| crystal | symmetry | case | theory | remark | (+2/+1) charge transition level above the VBM at -1% strain under uniaxial stress along [100], most favorable defect orientation [eV] |
|---|---|---|---|---|---|
| wurtzite ZnO | P63mc | Se on O's site, in its lowest form at each charge | HSE06 | it may have changed its form; not checked against measurements | 0.309 |